At the B2GP-PLYP-D3(BJ)//ωB97X-D3(BJ) level, the gas-phase dissociative electron attachment e⁻ + CoF(NH2) → CoF⁻ + NH2 (remark: not checked against measurements) shows a thermochemical threshold energy at 0 K of 2.10 eV.
According to PBE0-D3(BJ)//ωB97X-D3(BJ), dissociative ionization of gaseous CH2FCH2F by electron impact to give rearranged CH2FCH2⁺, neutral F and 2 outgoing electrons (parent molecule: 1,2-difluoroethane) has a thermochemical threshold energy at 0 K of 12.37 eV.